Computed values

Compound	Space group	Theory	Remark	Result
Ba3Co10O17	R-3m	r2SCAN+U	may be too low, without LO-TO splitting	frequency of the highest phonon mode 724 cm-1
B1 Ir1 Pd1	Fdd2	r²SCAN	-	frequency of the highest phonon mode 720 cm-1; mean phonon frequency 258 cm-1; Debye temperature from the first moment of the phonon density of states 495 K; widest gap in the phonon density of states 109 cm-1; zero-point vibrational energy 48.0 meV per atom; cV(298 K) 0.206 J/g·K